DFT results

| Compound | Space group | Case | Method | Remark | Formation energy E_f [eV] |
|---|---|---|---|---|---|
| CuRh2Sn2 | No. 51 | neutral copper antisite on the rhodium site (11-fold site), 30-atom cell, from the pure elements | hybrid DFT (HSE06) | doubtful: it includes the strain energy of another functional's geometry | 1.13 |
| ordered Sn0.5Ge2Si0.5N4 | No. 216 | neutral germanium antisite on the nitrogen site (next to 3 Ge and 1 Si), 28-atom cell, from the pure elements | hybrid DFT (HSE06) | doubtful: it includes the strain energy of another functional's geometry | 5.96 |